{"compound": "Cs2CuInCl6", "space_group": "R3m", "method": "HSE06", "computed bandgap energy [eV]": 2.50}
{"compound": "NaSbBr2F2", "space_group": "P-1", "method": "r2SCAN", "E_form [eV atom⁻¹]": -1.85}
{"compound": "Ge(NH3)F2", "space_group": "Cm", "method": "HSE06+D3", "computed minimum direct band gap [eV]": 5.54, "density [g/cm^3]": 2.60, "formation energy with respect to competing phases [meV/atom]": 104}
{"compound": "mercurous sulfate", "space_group": "C2", "method": "r2SCAN, on the structure from HSE06", "ion-clamped dielectric constant from the r2SCAN meta-GGA": 3.57}